a-InGaZnO4 at a low density of 5.24 g/cm³, O atom (bonded to 2 Ga and 1 Zn at 1.83 to 1.98 Å), quenched structure 7, no defects
functional: r²SCAN with semicore states
remark: such values missed their lab check; a learned potential made the glass
¹⁷O quadrupole coupling constant (C_Q): 5.65 MHz

amorphous In-Zn oxide (In:Zn = 1:3), O atom (bonded to 1 In and 3 Zn; 3.22 Å from the defect) at an O vacancy holding two H (charge 0; as two H on metals; the missing O was bonded to 1 In and 3 Zn; nearest metals Zn at 1.9 Å, Zn at 2.1 Å, Zn at 2.2 Å, In at 2.3 Å and Zn at 3.0 Å)
functional: LAK on r²SCAN geometries
remark: such values missed their lab check; a learned potential made the glass
¹⁷O quadrupole coupling constant (C_Q): -0.75 MHz